Computed values

crystal; space group; functional; result
orthorhombic Ga3Pt5Sr; Cmcm; r2SCAN; "interband ε_2 at 3 eV 11; interband ε_2 at 5 eV 4.9"
hexagonal Ir6YSi4; P-6m2; r2SCAN; "interband ε_2 at 0.5 eV 37; interband ε_2 at 0.75 eV 34; interband ε_2 at 1 eV 23; interband ε_2 at 1.25 eV 18; interband ε_2 at 1.5 eV 22; interband ε_2 at 2 eV 20"
Ti3WRh2; P4/mmm; r2SCAN; "interband ε_2 at 3 eV 18; interband ε_2 at 5 eV 12"
orthorhombic Ag2Rh2Mg3; Cmmm; r2SCAN; "interband ε_2 at 3 eV 8.8; interband ε_2 at 5 eV 3.8"
trigonal Al2ZnLa3; P-3m1; r2SCAN; "interband ε_2 at 3 eV 10; interband ε_2 at 5 eV 4.8"
trigonal Sn2CuNi; P-3m1; r2SCAN; "interband ε_2 at 3 eV 13; interband ε_2 at 5 eV 6.2"
monoclinic AgCu7; C2/m; r2SCAN; "interband ε_2 at 0.5 eV 12; interband ε_2 at 0.75 eV 3.2; interband ε_2 at 1 eV 1.4; interband ε_2 at 1.25 eV 0.73; interband ε_2 at 1.5 eV 0.54; interband ε_2 at 2 eV 7.0"
tetragonal Zn4Au3MgLa2; P-4m2; r2SCAN; "interband ε_2 at 3 eV 8.4; interband ε_2 at 5 eV 6.7"
orthorhombic Pt2LaSr; Amm2; r2SCAN; "interband ε_2 at 0.5 eV 28; interband ε_2 at 0.75 eV 15; interband ε_2 at 1 eV 9.3; interband ε_2 at 1.25 eV 7.6; interband ε_2 at 1.5 eV 10; interband ε_2 at 2 eV 15"
LaMg2InSn; Cmcm; r2SCAN; "interband ε_2 at 0.5 eV 37; interband ε_2 at 0.75 eV 45; interband ε_2 at 1 eV 57; interband ε_2 at 1.25 eV 53; interband ε_2 at 1.5 eV 35; interband ε_2 at 2 eV 24"
orthorhombic AlAuCu; Ama2; r2SCAN; "interband ε_2 at 0.5 eV 20; interband ε_2 at 0.75 eV 20; interband ε_2 at 1 eV 21; interband ε_2 at 1.25 eV 22; interband ε_2 at 1.5 eV 16; interband ε_2 at 2 eV 15"
rhombohedral AlZn17Ca; R3m; r2SCAN; "interband ε_2 at 3 eV 11; interband ε_2 at 5 eV 2.9"
rhombohedral RhAuTe2; R-3m; r2SCAN+rVV10; "interband ε_2 at 0.5 eV 0.08; interband ε_2 at 0.75 eV 0.00; interband ε_2 at 1 eV 0.68; interband ε_2 at 1.25 eV 7.0; interband ε_2 at 1.5 eV 14; interband ε_2 at 2 eV 14"
Ta5Mo4Rh; P4/mmm; r2SCAN; "interband ε_2 at 3 eV 18; interband ε_2 at 5 eV 17"
tetragonal MnNbY2Si2; P-4m2; r2SCAN; "interband ε_2 at 3 eV 13; interband ε_2 at 5 eV 9.0"
cubic Ca4P; Pm-3m; r2SCAN+rVV10; "interband ε_2 at 3 eV 5.7; interband ε_2 at 5 eV 4.1"
tetragonal Cu4Mg2Y; I4/mmm; r2SCAN; "interband ε_2 at 0.5 eV 63; interband ε_2 at 0.75 eV 38; interband ε_2 at 1 eV 35; interband ε_2 at 1.25 eV 31; interband ε_2 at 1.5 eV 25; interband ε_2 at 2 eV 10"
monoclinic Zn6AuPd; C2/m; r2SCAN; "interband ε_2 at 3 eV 12; interband ε_2 at 5 eV 4.8"
CaMgGa3; Cmcm; r2SCAN; "interband ε_2 at 3 eV 17; interband ε_2 at 5 eV 5.7"
rhombohedral TiSc3Ag3Te8; R-3m; r2SCAN+rVV10; "interband ε_2 at 3 eV 12; interband ε_2 at 5 eV 6.2"
Sr2Pd4GaSn3; P-4m2; r2SCAN; "interband ε_2 at 3 eV 4.8; interband ε_2 at 5 eV 6.3"
hexagonal Al3CoSc3Ge2; P-62m; r2SCAN; "interband ε_2 at 0.5 eV 8.9; interband ε_2 at 0.75 eV 6.4; interband ε_2 at 1 eV 14; interband ε_2 at 1.25 eV 23; interband ε_2 at 1.5 eV 23; interband ε_2 at 2 eV 20"
tetragonal Pd2Ge; I4/mmm; r2SCAN; "interband ε_2 at 0.5 eV 29; interband ε_2 at 0.75 eV 17; interband ε_2 at 1 eV 19; interband ε_2 at 1.25 eV 17; interband ε_2 at 1.5 eV 14; interband ε_2 at 2 eV 12"
monoclinic Ru2Sc3Si4; C2/m; r2SCAN; "interband ε_2 at 3 eV 13; interband ε_2 at 5 eV 9.4"